With DFT (r2SCAN), we obtain for Cd5ZnSe6 [P3m1, No. 156] (in the Cd5ZnS6 lattice) a theoretical band gap of 1.34 eV.
With DFT (PBEsol), we obtain for Co2AlSi2 [P-3m1, No. 164] (under biaxial strain of +1% in the (0001) plane) a theoretical band gap of 0.00 eV.